Simulation summary

| crystal | space group | system | theory | remark | result | experimental value |
|---|---|---|---|---|---|---|
| Mg2Pb3S4Se | Imm2 | - | rev-vdW-DF2 | - | hole mass (harmonic mean over directions) 0.392 m_e | - |
| InAl<sub>7</sub>N<sub>8</sub> | Cm | under uniaxial strain of +1.6% in the [100] direction | HSE06@PBE | - | theoretical band gap 3.77 eV | - |
| CsCl-type PdIn | - | - | MACE-MPA-0 (machine-learned potential) | - | bulk modulus 105 GPa | - |
| beta-cristobalite-type GeO<sub>2</sub> | I-42d | - | r2SCANh | - | theoretical smallest direct gap 5.655 eV | GeO2 (rutile, P42/mnm): band gap 4.6 eV |
| BaSrZr<sub>2</sub>O<sub>6</sub> | Pmm2 | under uniaxial strain of -3% in the [001] direction | DFT-PBEsol | - | mean electron effective mass 0.49 electron masses | - |
| W<sub>2</sub>Se<sub>3</sub>Te | - | 2D sheet | DFT-PBEsol | doubtful | ionization potential 5.23 eV | - |
| Mn<sub>3</sub>FeSb<sub>4</sub> | P2/m | - | RPBE | - | net magnetic moment 1.41 μB per atom | - |
| PbSi4C5 | R3m | +2.4% biaxial strain in the (0001) plane, other dimensions held | PBE+D3 | - | theoretical band gap 0.49 eV | - |
| B-type Sc<sub>2</sub>O<sub>3</sub> | - | under uniaxial strain of +3% in the [001] direction | MACE-MPA-0 (machine-learned potential) | - | energy relative to the unstrained cell 8.290 meV/atom; uniaxial stress, positive in tension 7.503 GPa | - |
| B<sub>2</sub>Nb<sub>2</sub>SO<sub>7</sub> | Cm | -1% (010) biaxial strain | DFT-PBE | - | hole mass (harmonic mean over directions) 1.283 m_e; energy relative to the unstrained cell 2.791 meV/atom; mean in-plane stress, positive in tension -4.342 GPa | - |
| alpha-BeI2 | Ibam | - | PBE+D3 | - | mean electron effective mass 0.94 electron masses | - |
| GeBiGaTe<sub>4</sub> | I-4m2 | - | DFT-PBE | - | formation energy -0.03 eV per atom | - |
| WTaTe<sub>4</sub> | P-6m2 | - | rev-vdW-DF2 | - | elastic constant C33 44.99 GPa; elastic constant C44 18.27 GPa; Poisson's ratio (Hill average) 0.213 | - |
| Mg<sub>7</sub>Ti | P-6m2 | +1.5% (0001) biaxial strain | SCAN | - | net magnetic moment 0.24 μB per atom | - |
| Mg<sub>5</sub>S<sub>3</sub>Se<sub>2</sub> | I-4m2 | - | DFT-PBEsol | doubtful | hole mass (harmonic mean over directions) 1.150 m_e | - |
| Zr<sub>3</sub>WGe<sub>3</sub>Si<sub>5</sub> | P2 | - | r2SCAN+rVV10 | - | density of states within about 0.4 eV of the Fermi level 0.262 states/eV per atom | - |
| Ta<sub>2</sub>Nb<sub>2</sub>CN<sub>3</sub> | P4/mmm | pressurized to 8 GPa | DFT-PBE | - | theoretical band gap 0.00 eV | - |
| GeSi<sub>5</sub>N<sub>8</sub> | Pm | - | HSE06@PBE | - | theoretical smallest direct gap 5.605 eV | - |
| HfPbPBr | - | sheet | DFT-HSE06 | doubtful: this k-mesh is coarse for a metal | work function 4.06 eV | - |
| CsCoP<sub>3</sub>O<sub>9</sub> | P1 | - | PBE+U | - | theoretical gap between filled and empty bands at the mesh's k-points, which can be wider than the band gap (0 if under 0.1 eV) 3.33 eV | - |
| TiAl | R-3m | - | PET-MAD-S 1.6 (machine-learned potential) | - | volume 16.4 Å³ per atom | - |
| Cd<sub>3</sub>MgTe<sub>4</sub> | Cmmm | - | r2SCAN+D4 | - | theoretical band gap 0.00 eV | - |
| Ta<sub>5</sub>MoN<sub>6</sub> | P-6m2 | - | DFT-r2SCAN | - | density of states within about 0.4 eV of the Fermi level 0.167 states/eV per atom | - |
| VS2 | - | sheet | DFT-PBE | - | work function 5.90 eV | - |